{"formula": "SiTi3", "sg": "P63/mmc, #194", "case": "(30-31) facet", "xc": "r2SCAN meta-GGA", "work function φ [eV]": 4.0}
{"formula": "matlockite-type ClDyO", "xc": "r²SCAN+rVV10", "V/N [Å3/atom]": 16}
{"formula": "CaO3Si", "sg": "Cmcm, #63", "case": "ion: H, by: interstitial, directions: 1", "xc": "a search for hops corrected in HSE06 (with a learned potential, which alone relaxed some or all structures)", "hydrogen interstitial migration energy along the most favorable pathway (HSE06) [eV]": 0.15}
{"formula": "BiAlO3", "sg": "R-3", "xc": "G0W0@r²SCAN", "computed G₀W₀ gap [eV]": 4.84}
{"formula": "stannite-type Cu2GeS4Zn", "xc": "r2SCAN meta-GGA", "G [GPa]": 37, "elastic modulus (E) [GPa]": 97}
{"formula": "BeS2Zn", "sg": "Pna21, #33", "case": "(010) facet", "xc": "r2SCAN meta-GGA", "γ_surf [J/m2]": 0.6}
{"formula": "Ag3CrF6", "sg": "R-3c, #167", "xc": "r2SCAN meta-GGA", "remark": "the magnetic order is undecided", "largest atom-resolved magnetic moment [μ_B]": 2.40, "volume magnetization μ0M [T]": 0.24, "FM stabilisation energy against the most favourable competing order [meV per magnetic atom]": 0.0}
{"formula": "KCdAs", "sg": "Pnma", "case": "elements: metals", "xc": "r²SCAN+rVV10", "lowest energy change on exchanging the positions of two dissimilar atoms [eV]": 2.07}